Calculated properties

| Compound | Space group | Functional | Result |
|---|---|---|---|
| KCuGaF$_{6}$ | Pnma | r²SCAN+U | mean Bader charge (K) 0.92 e; mean Bader charge (Cu) 1.47 e; mean Bader charge (Ga) 2.20 e; mean Bader charge (F) -0.77 e |
| SrAl$_{3}$(BO$_{3}$)$_{4}$ | R32 | DFT-r2SCAN | quadrupole coupling size (Al) 4.47 MHz; highest NQR line (Al) 1.34 MHz |
| NaMg$_{2}$V$_{3}$O$_{10}$ | P$\bar{1}$ | DFT-HSE06 | theoretical band gap 4.44 eV |
| Y$_{2}$Ru$_{12}$Si$_{7}$ | P$\bar{6}$ | DFT-r2SCAN | reflectance (450 nm) 53 %; reflectance (550 nm) 56 %; reflectance (633 nm) 56 %; reflectance (650 nm) 56 % |
| CaPdCd$_{2}$ | Pnma | DFT-r2SCAN | colour CIELAB (L*) 83; colour CIELAB (a*) 2; colour CIELAB (b*) 13; colour CIELAB (C*) 13 |
| Na$_{2}$ZnS$_{2}$ | Ibam | DFT-r2SCAN | gap slope with pressure 98.8 meV/GPa; theoretical gap slope with log volume -3.48 eV; theoretical least direct gap slope with log volume -3.48 eV; hydrostatic bulk modulus 35.3 GPa |
| YZrFe$_{2}$Ge$_{2}$C | Cm | DFT-r2SCAN | log moment slope with log volume 1.01; hydrostatic bulk modulus 129 GPa |
| Ni$_{3}$Pt$_{4}$Al | I4/mmm | DFT-r2SCAN | states at the Fermi level 0.79 per eV per atom |